## bare W(110) versus amorphous Si3N4 with 4.3 NH2 and 4.3 NH per nm², initial uptake of methoxo(methyl)bis(methylcyclopentadienyl)hafnium after the inhibitor 3-hexyne (100 Pa; a full layer wherever it stays), precursor at 10 Pa
transition-state theory on r2SCAN+rVV10 (no better than guessing on published processes) results
remark: this method missed its lab check on sticking probabilities; first steps on ideal surfaces, not a film's selectivity; one patch of a glass that a learned potential made; the slab has a lower form; this approach missed its lab check on selectivity; uptake on W(110) is rough
lg of the substrate-to-substrate uptake rate ratio, W(110) divided by Si3N4, T = 150 °C: -12.6
lg of the substrate-to-substrate uptake rate ratio, W(110) divided by Si3N4, T = 250 °C: -10.0
lg of the substrate-to-substrate uptake rate ratio, W(110) divided by Si3N4, T = 350 °C: -8.3